Ag3Al (#187)
functional: GAM
density of states within about 0.2 eV of the Fermi level: 0.250 states/eV per atom
mean Fermi velocity: 9.902 10⁵ m/s

NaCl-type SrO
functional: DFT-LDA
mean electronic relative permittivity: 3.872
long-wavelength refractive index (mean over directions): 1.968
birefringence (extraordinary less ordinary index): 0.000
observed: electronic permittivity 3.3 (square of refractive index), refractive index 1.87 (rock-salt, at 589 nm)

BaAg2SiS2Te2 (#5)
functional: AM05
remark: doubtful: it includes the strain energy of another functional's geometry
energy of formation: -0.65 eV per atom

CdAl4Sb4Te (#160)
functional: GGA-PBEsol
computed band gap: 1.16 eV

ordered AlAs0.2Sb0.8 (#160), +0.75% shear deformation between [0001] and [11-20]
functional: r²SCAN
lowest optical phonon at the zone centre (negative if imaginary): 40.61 cm⁻¹

TaV2MoO6 (#146), under 5 GPa
functional: GGA-PBEsol
remark: doubtful: it relaxed to a cell whose proportions differ from the given one's by over 8%
volume: 10.1 Å³ per atom

Co3Al2Si (P4/mmm)
functional: DFT-LDA
remark: doubtful: it includes the strain energy of another functional's geometry
energy of formation: -0.68 eV per atom

ZrMoN (#129), +0.5% [110] uniaxial strain
functional: r²SCAN
electron-phonon coupling constant λ: 0.511
electrons' mean free path at 300 K: 7.049 nm